| Formula | Symmetry | System | Theory | Remark | Result |
|---|---|---|---|---|---|
| cubic SrTiO3 | Pm-3m | Cd on Ti's site | DFT (r2SCAN) | this charge state isn't settled | distance from the Cd atom to its nearest neighbour, O (charge +1) 2.06 Å; displacement of the Cd atom from the lattice site (charge +1) 0.13 Å |
| HZO | P2_1, No. 4 | Cd_Zr center, ordered alloy | hybrid DFT (HSE06) | this charge state isn't settled | distance from the Cd atom to its nearest neighbour, O (charge +2) 2.15 Å; displacement of the Cd atom from the lattice site (charge +2) 0.34 Å; distance from the Cd atom to its nearest neighbour, O (charge +1) 2.11 Å; displacement of the Cd atom from the lattice site (charge +1) 0.11 Å; distance from the Cd atom to its nearest neighbour, O (charge 0) 2.14 Å; displacement of the Cd atom from the lattice site (charge 0) 0.09 Å |
| PZO | Pbam, No. 55 | Cd_Zr center | DD-RSH-CAM | - | distance from the Cd atom to its nearest neighbour, O (charge 0) 2.22 Å; displacement of the Cd atom from the lattice site (charge 0) 0.21 Å; distance from the Cd atom to its nearest neighbour, O (charge -2) 2.17 Å; displacement of the Cd atom from the lattice site (charge -2) 0.15 Å |
| magnesium aluminate spinel | Fd-3m, No. 227 | Cd_Al center | DD-RSH-CAM | - | distance from the Cd atom to its nearest neighbour, O (charge +1) 2.10 Å; displacement of the Cd atom from the lattice site (charge +1) 0.00 Å; distance from the Cd atom to its nearest neighbour, O (charge 0) 2.11 Å; displacement of the Cd atom from the lattice site (charge 0) 0.00 Å; distance from the Cd atom to its nearest neighbour, O (charge -1) 2.19 Å; displacement of the Cd atom from the lattice site (charge -1) 0.00 Å |